When ordered GaTe0.5Se0.5 in R3m (+1.5% (0001) biaxial strain) is calculated with HSE06+D3, the strain along the (0001) plane normal is -2.186 %.

We ran r2SCAN on GaIn4As3Sb2 in R3m and found that its heat of formation is -0.3 eV/atom.

When SnGe5 in P3m1 (external pressure of 6 GPa) is calculated with SevenNet-l3i5 (machine-learned potential) (remark: without LO-TO splitting), the highest Γ-point phonon frequency is 269 cm^-1.

We ran LDA on NaAgLiRhH6 in P3m1 and found that its atomic volume is 11 Å3/atom.

When Ba2O5I in C2 is calculated with LDA, the DOS within ~0.2 eV of EF is 0.497 states/eV per atom.

When CoSn4 in Ccce is calculated with PBEsol, the atomic volume is 22 Å3/atom.

We ran HSE06 on TiTa2V3N6 in P3m1 (constrained to the TiTa2Nb3N6 lattice) and found that its magnetic moment is 0.1 μB/atom.

When Ti3Sn in Pmmn (constrained to the Ti3Al lattice) is calculated with HISS, the DOS within ~0.2 eV of EF is 0.680 states/eV per atom.

We ran HISS on PbSi5C6 in Pmm2 (remark: without LO-TO splitting) and found that its highest Γ-point phonon frequency is 938 cm^-1.

We ran r2SCAN+D3(BJ)-ATM on K2LiAlH6 in Fm-3m (remark: without LO-TO splitting) and found that its highest Γ-point phonon frequency is 1538 cm^-1.

When LaLuY2O6 in Pm (uniaxial strain ∥ [100]: +1%) is calculated with r2SCAN, the total (electronic + ionic) dielectric constant is 21.

We ran SCAN+rVV10 on Mg3NiO4 in Pm-3m (uniaxial strain ∥ [110]: +1.5%) and found that its largest local spin magnetic moment μ_spin is 1.563 Bohr magnetons.